crystal & symmetry & system & functional & remark & result \\
\hline
CH3C(CH3)O/Ru(0001) & - & - & detailed balance with unit sticking on optB88-vdW//rev-vdW-DF2 & the same calculation in rev-vdW-DF2 missed its lab check on binding energies & log10 of the desorption rate constant in s⁻¹ (200 °C) 7.0; log10 of the desorption rate constant in s⁻¹ (300 °C) 9.0; log10 of the desorption rate constant in s⁻¹ (400 °C) 10.3 \\
ferromagnetic Ni(111) with one Ni atom at a depth of 4.0 Å replaced by Sn & - & - & rev-vdW-DF2 & this method missed its lab check on pure metals & substitution energy (Sn taken from solid α-Sn, Ni returned to ferromagnetic solid Ni) -0.02 eV \\
H at the Cu(111)/TaN(0001) coincidence interface with N-terminated WC-type TaN & - & one solute atom per 0.66 nm², matched at 4:3 surface cells, rotated by 30°, TaN strained by -0.6% and -0.6% & DFT (r2SCAN) & this method missed its lab check; an idealized interface, with no sites tried inside the TaN; the fracture surfaces are metastable & Rice-Wang change in the work of separation per solute atom (negative if embrittling) (solute on the TaN fracture surface) -1.71 eV; change in the work of separation per area (solute on the TaN fracture surface) -0.41 J/m² \\
AlCl3 adsorbed on fluorinated α-Al2O3(0001), with 5.1 terminal F and 5.1 bridging F per nm² & - & coverage 0.73 per nm², intact & r2SCAN+rVV10 & - & deformation energy of the surface 1.67 eV; deformation energy of the adsorbate 0.79 eV; interaction energy of the deformed adsorbate and surface -4.06 eV; nonlocal dispersion term of the adsorption energy -0.31 eV; zero-point energy change on adsorption 0.04 eV; highest harmonic wavenumber of the adsorbate 648 cm-1 \\
gaseous ScCl3(PH3)⁺ & - & doublet, cation of: trichloro(phosphine)scandium & ωB97X-D3(BJ) & - & Sc-Cl distance (center to ligand) 2.275 Å; Sc-P distance 2.820 Å; Cl-Sc-Cl angle 108 degrees; smallest Cl-Sc-P angle 69 degrees; largest Cl-Sc-P angle 70 degrees \\
P atom at the Σ3 twist boundary on the (110) plane of bcc Mo & - & one solute atom per 0.84 nm² & DFT (r2SCAN) & only its sign was checked against measurements & Rice-Wang change in the work of separation per solute atom (negative if embrittling) (solute at its most stable site on either fracture surface) -2.03 eV; change in the work of separation per area (solute at its most stable site on either fracture surface) -0.39 J/m² \\
zinc-blende Si0.5Ge0.5 & F-43m & B_i defect, an ordered alloy, net spin 0 μB at charge +1 and 1 μB at charge 0, in a metastable form at charge 0 & DFT (r2SCAN) & one charge is never the lowest (negative U); such energies were too low in their lab check & vertical photoionization energy (electron release from charge 0) 0.18 eV; vertical emission energy if radiative (hole capture at charge 0) 0.59 eV \\
amorphous Si3N4 film surface with NH2 and NH site densities of 4.3 and 4.3 nm⁻², respectively & - & reaction [C2HN3]H* + RuO4 → [C2HN3]ORuO2(OH)* at a full inhibitor layer of 1,2,4-triazole (bound by triazole + NH2* → C2H2N3* + NH3; 3.4 per nm²), 1.16 nm² cell, gas at 10 Pa & transition-state theory on optB88-vdW//r2SCAN+rVV10 & not checked against measurements; its edge-sharing tetrahedra may be unusually reactive; one patch of a glass that a learned potential made; the slab has a lower form; with estimated vibrations & Arrhenius activation energy of the reaction from the adsorbed state (250 °C) 1.18 eV; log10 of the rate constant of the reaction from the adsorbed state in s⁻¹ (250 °C) 0.4; log10 of the reverse rate constant in s⁻¹ (250 °C) -6.4; log10 of the reaction probability per collision (250 °C) -9.6 \\